Q: What does B2GP-PLYP-D3(BJ)//ωB97X-D3(BJ) give for gaseous Sn(allyl) (name: (allyl)tin) (remark: not checked against measurements)?
A: The vertical ionization energy is 6.37 eV, the ionization energy (adiabatic) is 6.34 eV, the EA (vertical) is 0.34 eV, the adiabatic electron affinity (anion optimises to a rearranged structure) is 0.65 eV and the vertical electron detachment energy of the rearranged anion is 1.08 eV.

Q: What does r²SCAN give for an extra Li atom in amorphous Si3N4 (charge +1, mean over cells) (remark: not checked against measurements; a learned potential made the glass; the guest binds to a flaw of the glass in some cells)?
A: The migration barrier over 10 Å from the lowest-energy site is 2.19 eV.